{"compound": "NbC (niobium monocarbide)", "space_group": "Fm-3m", "system": "lanthanum incorporated on the niobium sublattice", "method": "r2SCAN", "remark": "not checked against measurements; may not be converged with the cell's size", "La impurity formation energy, referenced to bulk La and bulk Nb [eV]": 4.02}
{"compound": "ordered Hf0.5Zr0.5O2", "space_group": "Pc", "system": "iron incorporated on the hafnium sublattice, spin magnetic moments of 5 and 4 μB in charge states -1 and -2, respectively", "method": "HISS", "remark": "such barriers missed their lab check, and real ones can be far lower", "classical electron capture barrier at charge -1 from the configuration coordinate diagram [eV]": 0.77, "Marcus electron-capture barrier, q = -1 [eV]": 0.71}
{"compound": "V_O–H pair near the monoclinic HfO2(001)/amorphous SiO2 heterointerface", "system": "z = 0.8 Å into m-HfO2, with z = 0 at interface 2", "method": "TASK", "remark": "one site in one model; includes a wider rearrangement of the stack; the same calculation in HSE06 missed its lab check", "Fermi level above the monoclinic HfO2 VBM at which charge states 0 and -1 have equal formation energy [eV]": 4.77}
{"compound": "α-aluminum oxide", "system": "zinc incorporated on the aluminum sublattice, spin magnetic moments of 2 and 1 μB in charge states +1 and 0, respectively", "method": "DD-r2SCAN", "ΔQ (+1/0) [amu^½ Å]": 3.17, "largest atomic displacement between the +1 and 0 charge states [Å]": 0.23}
{"compound": "ScI3 on Al/Sc-terminated Al3Sc(111) in the presence of preadsorbed hydrogen (10.3 × 10¹⁴ atoms/cm²)", "system": "in-plane cell area 1.16 nm²", "method": "rev-vdW-DF2", "net Bader charge of the adsorbate [e]": -0.26, "work function change upon adsorption, ΔΦ [eV]": 0.72, "top harmonic vibrational frequency of the adsorbed species [1/cm]": 235}
{"compound": "NiCl2(10-14) with one added NiCl2 unit", "system": "reaction Ni(NMe3)2* + 2 Cl* → NiCl2(NMe3)2(g) at the added Ni atom (originally bonded to 4 Cl), 1.44 nm² cell", "method": "rev-vdW-DF2//r2SCAN+rVV10", "remark": "not checked against measurements", "energy required for desorption of the etch product [eV]": 1.45}
{"compound": "gaseous BMe3(OMe2)", "system": "name: (dimethyl ether)trimethylboron", "method": "binary-encounter-Bethe (BEB) theory on Hartree-Fock orbitals with an ωB97M-V threshold", "remark": "not checked against measurements", "total ionization cross section at an incident electron energy of 10 eV [Å²]": 0.0697, "total ionization cross section at an incident electron energy of 12 eV [Å²]": 0.636, "total ionization cross section at an incident electron energy of 15 eV [Å²]": 2.03, "total ionization cross section at an incident electron energy of 20 eV [Å²]": 6.05, "total ionization cross section at an incident electron energy of 30 eV [Å²]": 12.2, "total ionization cross section at an incident electron energy of 50 eV [Å²]": 17.3}
{"compound": "surface reaction Me-amd* + O* → CH3NC(CH3)NCH2* + OH* on Cu(111)", "system": "Me-amd: N,N'-dimethylacetamidinate", "method": "rev-vdW-DF2", "remark": "this method missed its lab check", "E_a relative to separately adsorbed reactants [eV]": 0.86}